First-principles data

- LaPO4 (lanthanum phosphate) in Cmcm, temperature: 300 K: r2SCAN meta-GGA cubic force at classical thermal amplitudes (% of harmonic) 13, four-phonon scattering as a percentage of all scattering of heat-carrying phonons 10, coherences' conductivity κC as a percentage of total lattice thermal conductivity 2
- Ca2GaNbO6 in P2_1/c: r2SCAN meta-GGA (remark: without LO-TO splitting) ω_max(Γ) 807 1/cm
- Rh2Al5 in P6_3/mmc, temperature: 300 K: r2SCAN meta-GGA 50% thermal conductivity accumulation frequency 67 1/cm, 90% thermal conductivity accumulation frequency 149 1/cm
- CsLi(NH2)2 in P6222: r2SCAN meta-GGA position of the strongest infrared absorption band 552 1/cm, integrated molar absorption coefficient of the strongest IR band 386 km/mol, sum of infrared (IR) band intensities 2109 km/mol, max. polar LO freq. 3488 1/cm
- Na2PdO3 in C2/m, temperature: 600 K: r2SCAN meta-GGA lattice thermal conductivity (kL) 5.1 W/(m·K), isotopically pure lattice thermal conductivity 5.2 W/(m·K), lattice thermal conductivity at a grain size of 100 nm 4.3 W/(m·K), phonon thermal diffusivity 1.5 mm²/s, constant-volume volumetric heat capacity ρc_v 3.53 MJ/(m³ K), anharmonic phonon line width in % of frequency (heat-capacity-weighted average) 2.9
- La2HfO5 in Pnma: r2SCAN meta-GGA (remark: without LO-TO splitting) ω_max(Γ) 660 1/cm
- MgSiAsP in I212121: r2SCAN meta-GGA mean phonon frequency ⟨ω⟩ for Mg atoms 243 1/cm, mean phonon frequency ⟨ω⟩ for Si atoms 345 1/cm, mean phonon frequency ⟨ω⟩ for As atoms 171 1/cm, mean phonon frequency ⟨ω⟩ for P atoms 286 1/cm
- Ca2Zn2As3 in C2/m: r2SCAN meta-GGA mean phonon frequency ⟨ω⟩ for Ca atoms 166 1/cm, mean phonon frequency ⟨ω⟩ for Zn atoms 133 1/cm, mean phonon frequency ⟨ω⟩ for As atoms 151 1/cm